DFT results

| Crystal | Symmetry | Functional | Average distance d_avg from Co to the 4 nearest atoms [angstrom] |
|---|---|---|---|
| Ca2 Co1 Cu2 O5 | Cmmm | DFT (r2SCAN) | 1.909 |